ZrNb2Mn8Al (space group P3m1)
functional: SevenNet-0 (machine-learned potential)
E_form: -0.2 eV per atom

Al2Ga6PAs7 (space group Cm)
functional: revPBE
E_form: -0.4 eV per atom

SbAsTa2O8 (space group Pnn2)
functional: MACE-MPA-0 (machine-learned potential)
E_form: -2.4 eV per atom

MgZnF4 (space group Cmmm)
functional: SevenNet-0 (machine-learned potential)
E_form: -2.9 eV per atom

Y4Pt4SnGe3 (space group P-43m)
functional: GGA-PBEsol
E_form: -0.9 eV per atom

ZrWO4 (space group Pc)
functional: GGA-PBEsol
E_form: -2.6 eV per atom

Ti3Co2NiGe3 (space group Amm2)
functional: GGA-PBE
E_form: -0.6 eV per atom

chalcopyrite MgSiAs2
functional: r2SCAN+rVV10
E_form: -0.4 eV per atom

CrCS (space group Pmn21)
functional: GGA-PBEsol
E_form: 0.2 eV per atom

ordered Hf0.4Zr0.6N (space group R-3m)
functional: optB88-vdW
E_form: -2.1 eV per atom

Ir4Cd (space group R-3m)
functional: PET-OMAD-S (machine-learned potential)
E_form: 0.1 eV per atom

WPBr (space group R3m), nanosheet, 1-layer-thick film
functional: PET-OMAD-S+D3(BJ) (machine-learned potential)
E_form: 0.0 eV per atom

ordered Cs0.5K0.5F (space group P4/mmm)
functional: GGA-PBEsol
E_form: -2.7 eV per atom

ScAu3 (space group P63/mmc)
functional: PET-OMat-S (machine-learned potential)
E_form: -0.6 eV per atom

HInO2 (space group Pmn21)
functional: revPBE
remark: doubtful: it includes the strain energy of another functional's geometry
E_form: -1.2 eV per atom

Li3As (space group Fm-3m)
functional: TPSS
remark: doubtful: it includes the strain energy of another functional's geometry
E_form: -0.7 eV per atom
experiment: Li3As (P63/mmc): formation enthalpy -340 kJ/mol

NiCu3 (space group Pmmm)
functional: PET-OMat-S (machine-learned potential)
E_form: 0.0 eV per atom

ordered Ge0.25Si0.75 (space group R3m)
functional: PW91
remark: doubtful: it includes the strain energy of another functional's geometry
E_form: 0.0 eV per atom

FeSe (space group P4/nmm), nanosheet, 1-layer-thick film
functional: DFT-LDA
remark: doubtful: it includes the strain energy of another functional's geometry
E_form: -0.3 eV per atom

HfZrSn2S8 (space group Pm)
functional: PBE+D3(BJ)
E_form: -1.1 eV per atom

AlB2N3 (space group Cmc21)
functional: MACE-MPA-0+D3(BJ) (machine-learned potential)
E_form: -1.2 eV per atom

WCrN2 (space group P3m1)
functional: WC
remark: doubtful: it includes the strain energy of another functional's geometry
E_form: -0.5 eV per atom

RuO2 (space group I41/amd)
functional: PW91
remark: doubtful: it includes the strain energy of another functional's geometry
E_form: -0.9 eV per atom
experiment: RuO2 (P42/mnm): formation enthalpy -72.8 kcal/mol, or -1.05 eV/atom (298 K)

CdHg2Te3 (space group Imm2)
functional: revPBE+D3(BJ)
E_form: -0.1 eV per atom

Cs2SrPbF6 (space group Fm-3m)
functional: r2SCAN+rVV10
remark: doubtful: it includes the strain energy of another functional's geometry
E_form: -3.2 eV per atom

HgZnSeTe (space group P3m1)
functional: r2SCAN+D4
remark: doubtful: it includes the strain energy of another functional's geometry
E_form: -0.4 eV per atom

TiAlO3 (space group R3c)
functional: DFT-LDA
E_form: -3.2 eV per atom

delta′-NbN (space group P63/mmc)
functional: r2SCAN meta-GGA
E_form: -1.2 eV per atom
experiment: NbN (phase not stated): formation enthalpy -56.2 kcal/mol (298 K)

Al3Ga2P4Sb (space group Cm)
functional: MS2
remark: doubtful: it includes the strain energy of another functional's geometry
E_form: -0.5 eV per atom

Na2MnTa3O8 (space group R3m)
functional: GGA-PBEsol
E_form: -2.3 eV per atom

VTaMoNbO8 (space group Cmm2)
functional: GGA-PBE
E_form: -2.4 eV per atom

TiSnSe2Te2 (space group Pm)
functional: DFT-LDA
remark: doubtful: it includes the strain energy of another functional's geometry
E_form: -0.5 eV per atom